## Cs4K4CrO5(N3)3F (P1), (1-10) surface, no spin
r2SCAN+rVV10 results
remark: perhaps lowered by a distortion
surface energy σ: 0.36 J/m²

## Co2CuIn2NiZr2 (P-4m2)
DFT-r2SCAN results
energy relative to the most stable decomposition products: -5 meV/atom
DOS(EF): 0.33 per eV per atom

## Au6MnZn (I4mm)
DFT-r2SCAN results
V/N: 16.8 A^3/atom

## Nb3Te4V2 (Cm)
DFT-r2SCAN results
B0: 51 GPa

## BiMn3 (P6_3/mmc)
DFT-r2SCAN results
D_calc: 8.41 g/cm³
cohesive energy: 2.84 eV atom⁻¹
DOS(EF): 0.705 per eV per atom

## Zn3ScN3 (R3m)
DFT-r2SCAN results
D_calc: 5.90 g/cm³
energy relative to the most stable decomposition products: -7 meV/atom
cohesive energy: 3.91 eV atom⁻¹

## As2SeY2Zn (Pnma)
r2SCAN+rVV10 results
V/N: 22.4 A^3/atom

## Pt3AgO (R-3m)
DFT-r2SCAN results
calculated Eg: 0.00 eV

## BaMgSn2Se6 (C2/c)
r2SCAN+rVV10 results
formation energy from the elements: -1.02 eV atom⁻¹

## CrO4SeSn (P1)
r2SCAN+U+rVV10 results
formation energy from the elements: -1.75 eV atom⁻¹

## C4La2Ni2PtSc (P2_1/c)
DFT-r2SCAN results
formation energy from the elements: -0.48 eV atom⁻¹

## BaCoO4Pt (P1)
r2SCAN+U results
calculated direct band gap: 0.77 eV

## Ca3O4Sn (R-3m)
DFT-r2SCAN results
magnetic moment: 0.00 μB/atom

## Sr3Bi2O (Cmcm)
r2SCAN+rVV10 results
calculated Eg: 0.00 eV

## MgN2Ta (Pnma), spin-unpolarized
DFT-r2SCAN results
formation energy from the elements: -1.34 eV atom⁻¹

## AsCa2CuGeSn (R3m), reaction: uptake_N2
the RPA on a reaction (on r2SCAN's orbitals) results
RPA energy release (−ΔE) for the N2 uptake reaction: 1.45 eV per molecule

## CoCsCu4F18Mg (Pmmm)
r2SCAN+U results
D_calc: 3.89 g/cm³

## S5SbSc2 (Imm2)
r2SCAN+rVV10 results
formation energy from the elements: -1.44 eV atom⁻¹

## BaGe2O4 (R-3)
DFT-r2SCAN results
V/N: 19.1 A^3/atom

## Ge2NiO5 (P-1)
DFT-HSE06 results
maximum local moment m_max: 1.71 μB
spontaneous magnetization: 0.00 T
energy by which FM order is favored over the best competing order: -2 meV per magnetic atom

## BaCaF7Ti (P2_1/c)
r2SCAN+U results
D_calc: 4.10 g/cm³
energy relative to the most stable decomposition products: 25 meV/atom

## Fe3MoO6 (P-1)
r2SCAN+U results
net magnetisation per magnetic atom with non-collinear spins allowed: 0.50 μB

## AsF5 (R32), (01-12) surface
r2SCAN+rVV10 results
surface energy σ: 0.10 J/m²

## Fe7RuO12 (R3)
r2SCAN+U results
formation energy from the elements: -1.59 eV atom⁻¹